Calculated properties

Crystal & Symmetry & Theory & Result \\
\hline
Ba3Al3Ge2SbO14 & P321 & SevenNet-l3i5+D3(BJ) (machine-learned potential) & polycrystalline shear modulus in the Voigt-Reuss-Hill approximation 46.19 GPa; VRH-averaged elastic modulus E 119.8 GPa; elastic modulus C$_{11}$ 146.3 GPa; elastic modulus C$_{12}$ 66.36 GPa; elastic modulus C$_{13}$ 73.55 GPa; elastic modulus C$_{33}$ 166.8 GPa \\
Ge1 O8 Pb3 & R-3 & GGA-PBEsol & polycrystalline shear modulus in the Voigt-Reuss-Hill approximation 69.23 GPa; VRH-averaged elastic modulus E 182.6 GPa; maximum zone-centre phonon frequency ω$_{max}$ of the modelled cell 622.5 cm^-1; ν$_{H}$ 0.319; polycrystalline longitudinal sound velocity 5.191 km s⁻¹; transverse acoustic velocity v$_{T}$ in polycrystalline form 2.678 km s⁻¹ \\
Cu1 In1 O1 S1 & C2/m & GGA-PBEsol & polycrystalline shear modulus in the Voigt-Reuss-Hill approximation 19.81 GPa; VRH-averaged elastic modulus E 55.45 GPa; maximum zone-centre phonon frequency ω$_{max}$ of the modelled cell 600.9 cm^-1; mixing energy relative to CuInO$_{2}$ and CuInS$_{2}$ in the R-3m structure 42.17 meV/atom; ν$_{H}$ 0.399; polycrystalline longitudinal sound velocity 4.671 km s⁻¹ \\
Br6 Ca2 In1 K1 & R3 & MACE-MPA-0 (machine-learned potential) & polycrystalline shear modulus in the Voigt-Reuss-Hill approximation 7.36 GPa; VRH-averaged elastic modulus E 19.46 GPa; elastic modulus C$_{11}$ 30.08 GPa; elastic modulus C$_{12}$ 17.31 GPa; elastic modulus C$_{13}$ 13.56 GPa; elastic modulus C$_{33}$ 20.70 GPa \\
Pd4 Te1 & P-42$_{1}$c & PET-MAD-S 1.6 (machine-learned potential) & polycrystalline shear modulus in the Voigt-Reuss-Hill approximation 28.74 GPa; VRH-averaged elastic modulus E 80.58 GPa; elastic modulus C$_{11}$ 172.9 GPa; elastic modulus C$_{12}$ 121.1 GPa; elastic modulus C$_{13}$ 124.2 GPa; elastic modulus C$_{33}$ 150.6 GPa \\
NbTi2Ru3 & P4/mmm & PET-OMAD-S (machine-learned potential) & polycrystalline shear modulus in the Voigt-Reuss-Hill approximation 86.61 GPa; VRH-averaged elastic modulus E 229.3 GPa; elastic modulus C$_{11}$ 342.9 GPa; elastic modulus C$_{12}$ 124.2 GPa; elastic modulus C$_{13}$ 171.2 GPa; elastic modulus C$_{33}$ 339.0 GPa \\
Cl2 S1 Sr2 & P-3m1 & PET-OMat-S+D3(BJ) (machine-learned potential) & polycrystalline shear modulus in the Voigt-Reuss-Hill approximation 13.17 GPa; VRH-averaged elastic modulus E 33.69 GPa; elastic modulus C$_{11}$ 60.82 GPa; elastic modulus C$_{12}$ 24.86 GPa; elastic modulus C$_{13}$ 23.70 GPa; elastic modulus C$_{33}$ 19.98 GPa \\
Ir1 Sb1 Te1 & P2$_{1}$3 & GGA-PBEsol & polycrystalline shear modulus in the Voigt-Reuss-Hill approximation 84.92 GPa; VRH-averaged elastic modulus E 212.0 GPa; elastic modulus C$_{11}$ 280.9 GPa; elastic modulus C$_{12}$ 69.86 GPa; elastic modulus C$_{44}$ 73.40 GPa \\
Al2 Ru3 Ti1 & Cmmm & PET-OMat-S (machine-learned potential) & polycrystalline shear modulus in the Voigt-Reuss-Hill approximation 93.48 GPa; VRH-averaged elastic modulus E 242.4 GPa; ν$_{H}$ 0.296; polycrystalline longitudinal sound velocity 6.335 km s⁻¹; transverse acoustic velocity v$_{T}$ in polycrystalline form 3.408 km s⁻¹; θ$_{D}$^el 470.8 K \\
As2 Au2 Ba1 & P2$_{1}$/m & PET-OMat-S (machine-learned potential) & polycrystalline shear modulus in the Voigt-Reuss-Hill approximation 22.71 GPa; VRH-averaged elastic modulus E 61.31 GPa; ν$_{H}$ 0.350; polycrystalline longitudinal sound velocity 3.217 km s⁻¹; transverse acoustic velocity v$_{T}$ in polycrystalline form 1.546 km s⁻¹; θ$_{D}$^el 179.9 K \\
S3 Sc2 & C2/m & r²SCAN & polycrystalline shear modulus in the Voigt-Reuss-Hill approximation 43.25 GPa; VRH-averaged elastic modulus E 105.2 GPa; ν$_{H}$ 0.217; polycrystalline longitudinal sound velocity 6.425 km s⁻¹; transverse acoustic velocity v$_{T}$ in polycrystalline form 3.864 km s⁻¹ \\
Bi3Tl3Se2STe3 & Cm & PET-OMat-S (machine-learned potential) & polycrystalline shear modulus in the Voigt-Reuss-Hill approximation 14.52 GPa; VRH-averaged elastic modulus E 37.07 GPa; ν$_{H}$ 0.277; polycrystalline longitudinal sound velocity 2.495 km s⁻¹; transverse acoustic velocity v$_{T}$ in polycrystalline form 1.386 km s⁻¹; θ$_{D}$^el 143.0 K \\